{"formula": "AuGaSiO5", "sg": "Pmma", "xc": "r2SCAN+rVV10", "mass per unit volume [g/cm^3]": 6.31, "ΔE vs. competing phases [meV atom⁻¹]": 74, "cohesion energy [eV/atom]": 5.04}
{"formula": "CaTiRhAgBi3", "sg": "P2_1/m", "xc": "r2SCAN", "mass per unit volume [g/cm^3]": 8.68, "ΔE vs. competing phases [meV atom⁻¹]": 66, "cohesion energy [eV/atom]": 3.60, "N(EF) [per eV per atom]": 0.41}
{"formula": "Cu2Mo2O5", "sg": "P2_1/c", "xc": "r2SCAN", "mass per unit volume [g/cm^3]": 6.45, "ΔE vs. competing phases [meV atom⁻¹]": 82, "cohesion energy [eV/atom]": 5.26, "N(EF) [per eV per atom]": 0.20}
{"formula": "TaSi", "sg": "Cmcm", "xc": "r2SCAN", "mass per unit volume [g/cm^3]": 10.75, "ΔE vs. competing phases [meV atom⁻¹]": 157, "cohesion energy [eV/atom]": 6.73, "N(EF) [per eV per atom]": 0.34}
{"formula": "Ti7MnAl24", "sg": "P4mm", "xc": "r2SCAN", "mass per unit volume [g/cm^3]": 3.48, "ΔE vs. competing phases [meV atom⁻¹]": 14, "cohesion energy [eV/atom]": 4.22, "N(EF) [per eV per atom]": 0.30}
{"formula": "zinc-blende MnSe", "sg": "F-43m", "xc": "r2SCAN", "mass per unit volume [g/cm^3]": 4.46, "ΔE vs. competing phases [meV atom⁻¹]": -204, "cohesion energy [eV/atom]": 3.82, "experiment": "MnSe (Fm-3m): density 5.55 g/cm³ (288 K), cohesive energy 680 kJ/mol (heats of formation)"}
{"formula": "Ta12Mn12C5", "sg": "F-43m", "case": "no spin", "xc": "r2SCAN", "mass per unit volume [g/cm^3]": 13.07, "cohesion energy [eV/atom]": 6.10, "N(EF) [per eV per atom]": 1.197}
{"formula": "Sr2YMnO5", "sg": "C2/m", "xc": "r2SCAN+U", "mass per unit volume [g/cm^3]": 5.19, "ΔE vs. competing phases [meV atom⁻¹]": 39}